1. K2ZrF6 [C2/c]: r2SCAN centroid of the K-projected phonon DOS 133 cm⁻¹, centroid of the Zr-projected phonon DOS 247 cm⁻¹, centroid of the F-projected phonon DOS 289 cm⁻¹